Calculated properties

gaseous ZnMeF, name: fluoro(methyl)zinc
functional: binary-encounter-Bethe (BEB) theory on G0W0 levels//ωB97X-D3(BJ)
remark: this method missed its lab check
σ_max (total electron-impact ionization): 7.29 Å²

polar orthorhombic HfO2 (space group 29) with cation-site Sr at 6.25% and compensating O vacancies on 3.12% of the O sublattice, (111) film, 0% biaxial strain, Hf30Sr2O62 SQS cell, homogeneous polarization switching via the tetragonal phase
functional: PBEsol
remark: the same calculation in r2SCAN+rVV10 missed its lab check; the tetragonal structure is distorted; real films switch at far lower fields
intrinsic coercive field from max. dE/dP along the path, forward switching: 15.4 MV/cm
homogeneous-switching coercive field from the path's steepest slope, backward: 8.5 MV/cm

β-gallia (C2/m), nitrogen–zirconium defect pair (N_O–Zr_Ga), ground-state structure at each charge state q
functional: r2SCAN
remark: the pair may not be bound; not checked against measurements
ΔV_rel (q = +1, EF = EV): 10.2 Å³
relaxation volume in charge state +1 with the Fermi level at the conduction band minimum: 17.4 Å³

fragmentation of adsorbed SiHCl3 into adsorbed SiCl3 and one hydrogen adatom on the Si-terminated (111) face of C54 TiSi2 precovered with fluorine at an areal density of 13.2 atoms/nm², slab area 1.36 × 10⁻¹⁴ cm² per cell
functional: r2SCAN+rVV10//rev-vdW-DF2
remark: the same calculation in rev-vdW-DF2 missed its lab check on clean surfaces' barriers; the barrier may be too high, as the path starts above the reactants' lowest state; the surface itself rearranges; counts from the reactant's rearranged layer; the top may be too high, as its layer is in a higher form than the reactant's; the search may have missed a lower arrangement of the layer; may include a further rebuilding of the surface; the layer is metastable; the clean surface's value is doubtful
transition-state energy relative to that on the clean surface, both referenced to the gas phase: 2.36 eV